{"compound": "Ni1 Se6 V2", "space_group": "No. 12", "method": "r2SCAN+rVV10", "⟨d⟩ from the V site to its 7 NNs [angstrom]": 2.519}
{"compound": "Si4 Ti3 V2", "space_group": "No. 14", "method": "r²SCAN", "⟨d⟩ from the V site to its 7 NNs [angstrom]": 2.686}
{"compound": "Cu1 Se6 V2", "space_group": "No. 12", "method": "r2SCAN+rVV10", "⟨d⟩ from the V site to its 7 NNs [angstrom]": 2.528}
{"compound": "Co2 Ta1 V1", "space_group": "No. 11", "method": "r²SCAN", "⟨d⟩ from the V site to its 7 NNs [angstrom]": 2.440}